Simulation summary

At the DFT-r2SCAN level, Rh2MoTaTi2 in P4mm shows a lowest optical phonon at the zone centre (negative if imaginary) of 50.76 cm⁻¹. According to rVV10, C9H4Cl3IO in P-1 (at a pressure of 3 GPa) has a theoretical smallest direct gap of 3.119 eV. At the DFT (LDA) level, Sn2Ge3SSe4 in R3m (+2.4% equibiaxial strain in (10-10)) (remark: doubtful: the gap is so narrow that the bands may be crossed or inverted) shows a theoretical band gap of 0.14 eV. At the DFT-HSE06 level, VMo2Mn6Si3 in C2/m shows a density of states within about 0.4 eV of the Fermi level of 0.526 states/eV per atom. At the HSE12s level, Hg2MgSSe2 in Cmc21 shows a theoretical band gap of 1.39 eV. At the DFT-PBEsol level, AlGa4Sb2As3 in Imm2 shows a lowest optical phonon at the zone centre (negative if imaginary) of 45.55 cm⁻¹. According to DFT-PBEsol, Sm3LaN4 in Pm-3m has a lattice constant a of 5.050 Å, a density of 8.329 g/cm³, a mean distance to the nearest neighbour of 2.525 Å, a shortest distance from Sm to its first shell of neighbours of 2.525 Å and a longest distance from Sm to its first shell of neighbours of 2.525 Å. At the DFT-r2SCAN level, Ni7Rh in Fm-3m shows a lowest optical phonon at the zone centre (negative if imaginary) of 125.5 cm⁻¹. According to DFT-PBEsol, Zn2Pu in P6/mmm (remark: without LO-TO splitting) has a highest zone-center phonon frequency of 182 cm⁻¹. At the DFT-PBEsol level, CuNi2Co2 in R3m shows a volume of 10.5 Å³ per atom. According to DFT-PBEsol, Ag5Ti in Cmmm (fixed MnAg5 cell) has a net magnetic moment of 0.17 μB per atom. According to DFT-HSE06, LiBiBaSSe2 in Cmcm has a theoretical smallest direct gap of 2.203 eV.